* monoclinic Pb<sub>6</sub>STe<sub>5</sub> in #12: MACE-MPA-0 (machine-learned potential) (remark: without LO-TO splitting) highest zone-center phonon frequency 180 cm⁻¹
* trigonal TaMo<sub>5</sub> in #164: PET-OMat-S (machine-learned potential) (remark: without LO-TO splitting) highest zone-center phonon frequency 231 cm⁻¹
* monoclinic Ag<sub>2</sub>Ga<sub>2</sub>S<sub>3</sub>Te in #5: DFT-PBEsol (remark: without LO-TO splitting) highest zone-center phonon frequency 337 cm⁻¹
* LaH2I in R-3m: HSE06+D3(BJ) (remark: without LO-TO splitting) highest zone-center phonon frequency 1098 cm⁻¹
* NaCdIrH6 in F-43m: DFT-PBEsol (remark: without LO-TO splitting) highest zone-center phonon frequency 2084 cm⁻¹
* cubic TaMo<sub>3</sub> in #225: DFT-PBEsol (remark: without LO-TO splitting) highest zone-center phonon frequency 238 cm⁻¹
* tetragonal Rb<sub>2</sub>Cd<sub>2</sub>F<sub>4</sub>BrCl in #107: DFT-PBEsol (remark: without LO-TO splitting) highest zone-center phonon frequency 413 cm⁻¹
* HgZnSe2 in P3m1: DFT-r2SCAN (remark: without LO-TO splitting) highest zone-center phonon frequency 222 cm⁻¹
* monoclinic Ga<sub>4</sub>SiO<sub>8</sub> in #12, +4.5% (001) biaxial strain: DFT-PBEsol (remark: without LO-TO splitting) highest zone-center phonon frequency 841 cm⁻¹
* tetragonal CdSn<sub>3</sub>Se<sub>4</sub> in #123: PET-OMat-S (machine-learned potential) (remark: without LO-TO splitting) highest zone-center phonon frequency 140 cm⁻¹
* In5GaSe3S3 in P3m1, +2.25% biaxial strain in the (0001) plane: r2SCAN+D3(BJ) (remark: without LO-TO splitting) highest zone-center phonon frequency 273 cm⁻¹
* BaRh2Sn in R-3m: DFT-HSE06 (remark: without LO-TO splitting) highest zone-center phonon frequency 206 cm⁻¹
* cubic CdLa<sub>3</sub>O in #221, [110] axis strained uniaxially by +2%: DFT-PBEsol (remark: without LO-TO splitting) highest zone-center phonon frequency 363 cm⁻¹
* NbPt in P4/mmm, on the lattice of NbRh: DFT-HSE06 (remark: without LO-TO splitting) highest zone-center phonon frequency 230 cm⁻¹
* rhombohedral SrCdAsI in #166, -2% (0001) biaxial strain: HSE06+D3(BJ) (remark: without LO-TO splitting) highest zone-center phonon frequency 198 cm⁻¹
* orthorhombic Zr<sub>3</sub>NiO in #63, +2% (001) biaxial strain: MACE-MPA-0 (machine-learned potential) (remark: without LO-TO splitting) highest zone-center phonon frequency 334 cm⁻¹